Q: What does DFT (r2SCAN) give for ordered Cu2GeSe1.5S1.5 (space group #25) (Pmm2 ordered phase, 50% dissimilar pairs)?
A: The electronic density of states near the Fermi level (within about 0.4 eV) is 0.337 states/eV per atom and the energy relative to the Pmm2 ordering with 56% unlike pairs is 70.09 meV per atom.